Computed values

[PBEsol] B1 Cr1 Mg1 Y2 [P4/mmm]: transverse acoustic velocity v_T in polycrystalline form = 3.183 km/s, θ_D from the mean sound velocity = 380.9 K
[r2SCAN+D3(BJ)-ATM] SrCaGe [P31m], Ta substituting for Sr, 1 in 9: net spin magnetic moment per cell = 1 Bohr magnetons, maximum site-projected spin moment = 0.170 Bohr magnetons
[PBEsol] ThNF [R-3m], (10-10) surface, 3.4 Å film: conduction band minimum below the vacuum level = 3.7 eV
[r2SCAN] Ca2 Ge2 Pt1 [C2/m], neutral vacancy on the calcium sublattice (8-fold site), 30-atom host supercell, chemical potentials taken from the elemental phases: energy of formation = 3.1 eV
[PET-OMat-S (machine-learned potential)] Br2 Cl4 Cs2 Sn1 [I4/mmm], selenium substitutional on bromine, substituted fraction x = 1/8: energy of substitution = 2.3 eV
[r2SCAN] Ag1 Cu2 In2 Ni1 [P3m1]: lattice parameter a = 4.429 Å, c lattice constant = 5.416 Å
[HISS] As1 Ga1 In1 P1 [Pmm2], (010) face, slab thickness = 6.1 Å (remark: doubtful: it includes the strain energy of another functional's geometry): γ_surf = 0.8 J/m^2
[HISS] Bi1 Ga1 O3 [R-3], (11-20) face, slab thickness = 10.3 Å: computed direct band gap = 4.596 eV
[HSEsol] Fr5Br4I [Immm], (100) surface, 7.9 Å film: conduction band minimum below the vacuum level = 1.7 eV
[HSE06] As1 Br2 Ca3 Cl1 [P4/mmm], neutral arsenic on the chlorine site, 28-atom simulation cell (remark: doubtful: differences from other cells or methods may come from unequal k-meshes, smearings or other settings): maximum site-projected spin moment = 0.620 Bohr magnetons
[PET-MAD-S 1.6 (machine-learned potential)] Hf2Ta4Si3Ge [Amm2]: B_0 = 165 GPa
[HSE06] K2NiF4-type Ba2SnO4, palladium substitutional on tin, substituted fraction x = 1/5: lattice parameter a = 4.131 Å, c lattice constant = 13.23 Å, mean dopant–neighbour distance over the 6 closest atoms = 2.024 Å, volume change per atom = -1.259 %
[PET-OMAD-S (machine-learned potential)] Al2 C1 S1 [P-4m2], phosphorus substitutional on carbon, substituted fraction x = 1/8: energy of substitution = -0.8 eV
[r2SCAN+rVV10] Mo2 S6 Sn1 [P3m1], neutral tin on the sulfur site (site 4 of 6), 36-atom simulation cell: mean radial displacement of the defect's first coordination shell (positive outward) = 0.040 Å, largest atomic shift in the host crystal = 0.077 Å
[r2SCAN] Na1 O1 Rb1 [P4/nmm], neutral vacancy on the sodium sublattice, 24-atom host supercell, chemical potentials taken from the elemental phases: energy of formation = 2.5 eV
[PET-MAD-S 1.6 (machine-learned potential)] Sc2 Si1 Te1 [R-3m]: volume per atom = 23 Å^3/atom
[HSE06] Mo1 Ta3 [Pmma], (100) face, slab thickness = 6.9 Å: work function Φ = 4.9 eV
[SOGGA] Cd2GeSiP4 [I-4]: computed largest eigenvalue gap in the neighborhood of the Fermi level = 1.260 eV, computed E_LUMO − E_HOMO = 1.260 eV
[HSE12] Br4 Cs1 Ga1 [Pnma], (100) face, slab thickness = 6.1 Å (remark: doubtful: it includes the strain energy of another functional's geometry): γ_surf = 0.0 J/m^2
[r2SCAN] Al4 Ca2 In1 Pt3 [P-4m2], neutral native indium interstitial, 30-atom simulation cell: N(E) within ~0.4 eV of E_F = 0.403 states/eV per atom
[r2SCAN+SOC] Sc4InC2S [P-6m2], Si substituting for In, 1 in 4: energy of substitution = 0.5 eV
[r2SCAN] C2 Nb3 P2 Ti1 [P3m1], sulfur substitutional on phosphorus (next to 3 Nb and 3 Ti), substituted fraction x = 1/8: N(E) within ~0.4 eV of E_F = 0.302 states/eV per atom
[HSE06] Hf1 Si1 Ti1 [P-62m] (remark: doubtful: it includes the strain energy of another functional's geometry): enthalpy of formation = -0.8 eV atom⁻¹
[PBEsol] MgTi2Mo [P4/mmm], (110) surface, 4.5 Å film: computed electronic band gap = 0.0 eV
[r2SCAN] Ca8 Sb5 Te1 [I-4], arsenic substitutional on antimony (site 1 of 2), substituted fraction x = 1/10: energy of substitution = -0.2 eV
[MACE-MPA-0 (machine-learned potential)] Al5 Rh1 Ru4 [P4/mmm], iron substitutional on ruthenium (site 1 of 2), substituted fraction x = 1/16: energy of substitution = 0.7 eV
[r2SCAN] In1 Ni2 Zr2 [Cmmm], (110) face, slab thickness = 7.5 Å: N(E) within ~0.2 eV of E_F = 0.939 states/eV per atom
[DD-r2SCANH] Na2LiBiO4 [Fmmm]: strong-absorption edge at α = 10 × 10⁴ cm⁻¹ = 3.840 eV, reflectance R at λ = 589 nm = 10.56 %, optical constant n at 589 nm = 1.963, extinction coefficient κ (λ = 589 nm) = 0.000, optical constant n at 193 nm = 1.796, extinction coefficient κ (λ = 193 nm) = 0.266
[r2SCAN+SOC] Ir1 La1 Sr1 [P2_1/m]: N(E) within ~0.4 eV of E_F = 0.548 states/eV per atom
[MACE-MPA-0 (machine-learned potential)] Ge2 Hf3 [P4/mbm], cadmium substitutional on germanium, substituted fraction x = 1/12: energy of substitution = 2.3 eV
[PBEsol] scrutinyite (PbO2), iron substitutional on lead, 25% Fe substitution (remark: doubtful: the moment doesn't fit the electron count, so bands are partly filled on this k-mesh): computed E_LUMO − E_HOMO = 0.000 eV
[PBEsol] In1 N4 P1 Zn2 [Pmn2_1], cadmium substitutional on indium, substituted fraction x = 1/4: energy of substitution = 1.8 eV